DFT results

PdIrLaGe₂ (P4/nmm, tetragonal) by r²SCAN -> 4d-projected electron count per Pd site in the occupied bands 9.2, occupied Pd 4d band centre relative to EF -3.84 eV, 4s-projected electron count per Ge site in the occupied bands 1.4, occupied Ge 4s band centre relative to EF -9.09 eV, 4p-projected electron count per Ge site in the occupied bands 2.7, occupied Ge 4p band centre relative to EF -3.63 eV
C₇H₉AgF₄O₄S₂ (P1̄, triclinic) by HSE -> calculated band gap 4.3 eV